r²SCAN run on amorphous ternary oxide containing indium and zinc in a mole ratio of 1 to 3, Zn atom (bonded to 4 O; 2.46 Å from the defect) at an O vacancy with one H 3.0 Å away (charge -1; as H on metal; the missing O was bonded to 1 In and 3 Zn; the metals nearest to the vacant site are Zn at 1.4 Å, Zn at 1.5 Å, In at 2.1 Å, Zn at 2.5 Å and Zn at 3.2 Å) (remark: not checked against measurements; a learned potential made the glass; it may ionize in a larger cell; metals trap two of the electrons, and in HSE06 such forms are almost never as stable as charge +1; without the cell's charged background, about 0.2 eV higher per unit of positive charge; with the core hole its sign may differ) finished: Zn 1s XPS binding energy shift (initial-state approximation) referenced to the mean of all Zn sites in the defect-free film = 0.18 eV, defect-induced initial-state shift in the Zn 1s binding energy of the same atom = 0.37 eV